DFT results

formula  system  functional  remark  shortest I–Rh bond length between adsorbate and surface [Å]
atomic I adsorbed on Si-terminated MnP-type RhSi(011) (axes b < a < c) precovered with 8.2 I per nm²  1.58 nm² of surface per periodic cell  rev-vdW-DF2  the layer rearranges into a higher form than its reference, and a lower one may exist  2.66